the reaction CuCl* + Al* → AlCl* + Cu* on Al-terminated θ-CuAl2(001) | harmonic transition-state theory on rev-vdW-DF2 (remark: this method missed its lab check on barriers; the surface itself rearranges; the saddle is only one stage's, and another may be higher; DFT didn't follow the whole path) | log10 of the reverse reaction rate per site in s⁻¹ at unit coverages and 300 °C 10.4
cleavage of hydrogen from surface-bound SiH<sub>2</sub>I<sub>2</sub>, with SiHI<sub>2</sub> and H both staying adsorbed, on CoSi<sub>2</sub>(111) terminated by silicon | harmonic transition-state theory on RPBE//rev-vdW-DF2 (remark: the saddle is mainly another motion than the bond's breaking) | log10 of the reverse reaction rate per site in s⁻¹ at unit coverages and 300 °C 2.4 | log10 of the reactive sticking coefficient at 300 °C -9.0
the reaction SiF2* → SiF* + F* on Mo(110) precovered with 10.7 O per nm², 1.12 nm² cell | harmonic transition-state theory on optB88-vdW//rev-vdW-DF2 (remark: the same calculation in rev-vdW-DF2 missed its lab check on clean surfaces' barriers; the layer has a lower arrangement that the search missed; the layer rearranges into a higher form than its reference, and a lower one may exist) | log10 of the reverse reaction rate per site in s⁻¹ at unit coverages and 300 °C 3.5
reaction NH<sub>3</sub>* + I* → NH<sub>2</sub>* + HI* on Si-terminated tetragonal MoSi<sub>2</sub>(112) | harmonic transition-state theory on rev-vdW-DF2 (remark: this method missed its lab check on barriers) | log10 of the reverse reaction rate per site in s⁻¹ at unit coverages and 300 °C 12.1
cleavage of chlorine from surface-bound Ta(CH<sub>3</sub>)<sub>3</sub>Cl, with Ta(CH<sub>3</sub>)<sub>3</sub> and Cl both staying adsorbed, on TaSi<sub>2</sub>(10-12) terminated by silicon | harmonic transition-state theory on optB88-vdW//rev-vdW-DF2 (remark: the same calculation in rev-vdW-DF2 missed its lab check on barriers; the surface itself rearranges) | log10 of the reverse reaction rate per site in s⁻¹ at unit coverages and 300 °C 3.6
the reaction Ta(CH3)* + H* → Ta* + CH4* on Al-terminated Al3Ta(110) | harmonic transition-state theory on optB88-vdW//rev-vdW-DF2 (remark: the same calculation in rev-vdW-DF2 missed its lab check on barriers; the saddle is only one stage's, and another may be higher; DFT didn't follow the whole path) | log10 of the reverse reaction rate per site in s⁻¹ at unit coverages and 300 °C 6.4
the reaction HCO* → CO* + H* on Ru(10-15) | harmonic transition-state theory on optB88-vdW//rev-vdW-DF2 (remark: the same calculation in rev-vdW-DF2 missed its lab check on barriers) | log10 of the reverse reaction rate per site in s⁻¹ at unit coverages and 300 °C 5.9
*RhH(PF<sub>3</sub>) → *Rh(PF<sub>3</sub>) + *H over Rh(111) | harmonic transition-state theory on r2SCAN+rVV10//rev-vdW-DF2 (remark: the same calculation in rev-vdW-DF2 missed its lab check on barriers; the slab's lower magnetic state isn't used) | log10 of the reverse reaction rate per site in s⁻¹ at unit coverages and 300 °C 13.0
splitting of SiI<sub>2</sub>CH<sub>3</sub>* into CH<sub>3</sub>* and SiI<sub>2</sub>* on the NbSi<sub>2</sub>(10-12) surface with silicon as the outermost layer | harmonic transition-state theory on rev-vdW-DF2 (remark: this method missed its lab check on barriers; the surface itself rearranges) | log10 of the reverse reaction rate per site in s⁻¹ at unit coverages and 300 °C 2.2
CH<sub>2</sub>NH<sub>2</sub>* → CH<sub>2</sub>* + NH<sub>2</sub>* on Co/Si-terminated CoSi(100) | harmonic transition-state theory on r2SCAN+rVV10//rev-vdW-DF2 (remark: the same calculation in rev-vdW-DF2 missed its lab check on barriers; the energy of spin polarization is rev-vdW-DF2's; the slab's lower magnetic state isn't used) | log10 of the reverse reaction rate per site in s⁻¹ at unit coverages and 300 °C 1.5
*SiH<sub>3</sub> → *SiH<sub>2</sub> + *H over W(110) | harmonic transition-state theory on RPBE//rev-vdW-DF2 | log10 of the reverse reaction rate per site in s⁻¹ at unit coverages and 300 °C 8.8
reaction Mo((CH3)3CN)2(N(CH3)2)2(NH)* → Mo((CH3)3CN)2(N(CH3)2)(NH)* + N(CH3)2* on Mo/N-terminated β-Mo2N(001) | harmonic transition-state theory on RPBE//rev-vdW-DF2 (remark: the program warned about an electronic state) | log10 of the reverse reaction rate per site in s⁻¹ at unit coverages and 300 °C -6.6
Pt(CH<sub>3</sub>)(CO)<sub>2</sub>* → Pt(CH<sub>3</sub>)(CO)* + CO* over the Si-terminated (011) facet of PtSi (b < a < c) | harmonic transition-state theory on RPBE//rev-vdW-DF2 (remark: a pose with a barely broken bond is lower) | log10 of the reverse reaction rate per site in s⁻¹ at unit coverages and 300 °C 8.4
the reaction CH* → C* + H* on Si-terminated C54-TiSi2(111) | harmonic transition-state theory on RPBE//rev-vdW-DF2 (remark: the surface itself rearranges) | log10 of the reverse reaction rate per site in s⁻¹ at unit coverages and 300 °C 5.1
dissociation of SiIOC(CH<sub>3</sub>)(CHC(CH<sub>3</sub>)(O))* into acac* and SiI* on Si-terminated IrSi(011) (b < a < c setting), acac: acetylacetonate | harmonic transition-state theory on optB88-vdW//rev-vdW-DF2 (remark: the same calculation in rev-vdW-DF2 missed its lab check on barriers; an adsorbate has partly split; a much lower path may exist) | log10 of the reverse reaction rate per site in s⁻¹ at unit coverages and 300 °C 11.5
reaction AlH2(Cp)* → AlH(Cp)* + H* on Al/Ir-terminated IrAl(110) | harmonic transition-state theory on RPBE//rev-vdW-DF2 (remark: the saddle has no imaginary mode on a rigid slab) | log10 of the reverse reaction rate per site in s⁻¹ at unit coverages and 300 °C 10.7 | log10 of the reactive sticking coefficient at 300 °C 0.0
the reaction SiHOCH(CH2N(CH3)2)(CH3)* → SiOCH(CH2N(CH3)2)(CH3)* + H* on Ni/Si-terminated NiSi(111) | harmonic transition-state theory on RPBE//rev-vdW-DF2 (remark: the saddle has no imaginary mode on a rigid slab) | log10 of the reverse reaction rate per site in s⁻¹ at unit coverages and 300 °C 1.6
reaction between surface-bound SiCH₃ and H that leaves CH₄ and Si adsorbed on a δ-Ni₂Si(100) surface terminated by nickel (Miller indices for b < a < c) | harmonic transition-state theory on rev-vdW-DF2 (remark: this method missed its lab check on barriers; the surface itself rearranges) | log10 of the reverse reaction rate per site in s⁻¹ at unit coverages and 300 °C -4.2
the reaction TiHBr3* + H* → TiBr3* + H2* on Al-terminated Al3Ti(110) | harmonic transition-state theory on RPBE//rev-vdW-DF2 (remark: the program warned about an electronic state; the saddle is only one stage's, and another may be higher; DFT didn't follow the whole path) | log10 of the reverse reaction rate per site in s⁻¹ at unit coverages and 300 °C 5.3
AlH<sub>3</sub>F* + TiF<sub>3</sub>* -> TiHF<sub>3</sub>* + AlH<sub>2</sub>F* on γ-TiAl(110) with Al termination | harmonic transition-state theory on RPBE//rev-vdW-DF2 (remark: a bond is so stretched that an adsorbate may be little more than its pieces; the barrier may be far too high, as the path may not begin at the reactant's lowest pose; the path may not begin at the reactant's pose) | log10 of the reverse reaction rate per site in s⁻¹ at unit coverages and 300 °C 5.2
splitting of an adsorbed H<sub>2</sub> molecule into 2 H adatoms on F-precovered Ir(111), F coverage 7.8 nm⁻², 1.03 nm² surface supercell | harmonic transition-state theory on r2SCAN+rVV10//rev-vdW-DF2 (remark: the same calculation in rev-vdW-DF2 missed its lab check on clean surfaces' barriers) | log10 of the reverse reaction rate per site in s⁻¹ at unit coverages and 300 °C 11.5 | base-10 logarithm of the reaction probability per incident gas molecule at 300 °C, if not blocked by the layer 0.0
reaction Al(CH3CH(CH2)CH3)2(EtCp)* → Al(CH3CH(CH2)CH3)2* + (EtCp)* on Al/Co-terminated CoAl(110) | harmonic transition-state theory on rev-vdW-DF2 (remark: this method missed its lab check on barriers) | log10 of the reverse reaction rate per site in s⁻¹ at unit coverages and 300 °C 5.3 | log10 of the reactive sticking coefficient at 300 °C 0.0